First-principles data

At the the relaxation of a second structure type (r²SCAN) level, RbScS2 [R-3m] shows a ΔE_g (DFT) on going to the chalcopyrite phase of 1.27 eV and a ΔV/V_0 (original phase → chalcopyrite) of 29.0 %. At the the relaxation of a second structure type (r²SCAN) level, TiNaSe2 [R-3m, #166] shows a ΔE_g (DFT) on going to the chalcopyrite phase of 0.13 eV and a ΔV/V_0 (original phase → chalcopyrite) of 36.9 %.